Calculated properties

gallium nitride (GaN); HSE06 hybrid DFT (remark: the highest polar mode's); TO phonon at Γ: 558 cm⁻¹ [lab value: zone-centre TO phonon 533 cm⁻¹ (wurtzite, 298 K, A1, Raman)]
rhombohedral gallium fluoride; PET-MAD (a learned potential that was trained on r2SCAN), at its own relaxed structure and not DFT's; formation energy: -2.91 eV/atom [lab value: formation enthalpy -1163 kJ/mol (hexagonal)]